First-principles data

With LAK on r2SCAN geometries, we obtain for a Zn atom (bonded to 4 O; 2.60 Å from the defect) at interstitial H (charge -1; as a hydroxyl; nearest metals Zn at 2.4 Å, Ga at 2.5 Å, Zn at 2.6 Å, In at 2.8 Å and In at 3.0 Å) in a-InGaZnO (In:Ga:Zn = 5:1:6) (remark: such values missed their lab check; a learned potential made the glass; it may ionize in a larger cell; metals trap two of the electrons, and in HSE06 such forms are almost never as stable as charge +1) a ⁶⁷Zn quadrupole coupling C_Q (eQV_zz/h) of -15.2 MHz.

With transition-state theory on optB88-vdW//r2SCAN+rVV10, we obtain for MoO2Cl2 adsorbed on a full inhibitor layer of (dimethylamino)trimethylsilane (bound by SiMe3(NMe2) → SiC3H9* + C2H6N*; 1.3 per nm²), less one molecule per cell, on pristine C54-TiSi2(001) (A = 1.57 nm² per cell) (remark: not checked against measurements; its electronic state is in doubt; the slab has a lower form; with estimated vibrations) an Arrhenius activation energy for molecular desorption (400 °C) of 5.02 eV, a 250 °C rate constant for desorption as the intact molecule, as log10(k/s⁻¹) of -30.5, a 400 °C rate constant for desorption as the intact molecule, as log10(k/s⁻¹) of -19.7 and a 550 °C rate constant for desorption as the intact molecule, as log10(k/s⁻¹) of -12.9.

Calculations on AlCu(110) [C2/m, No. 12] (outer planes as cut: Al/Cu/Al/Al at depths of 0.0/0.4/0.8/1.3 Å, axes: 12.1 × 4.1 × 6.9 Å) with rev-vdW-DF2 (remark: not checked against measurements; the surface reconstructs far from this termination) yield a vacuum work function of 4.53 eV.

Calculations on the CH3CH(CH3)NCH2/Ni(111) adsorption system with r2SCAN+rVV10//rev-vdW-DF2 (remark: the same calculation in rev-vdW-DF2 missed its lab check on binding energies) yield a ΔG of adsorption at 200 °C and a pressure of 10 Pa, harmonic adsorbate model of -0.31 eV, a ΔG of adsorption at 300 °C and a pressure of 10 Pa, harmonic adsorbate model of -0.03 eV and a ΔG of adsorption at 400 °C and a pressure of 10 Pa, harmonic adsorbate model of 0.25 eV.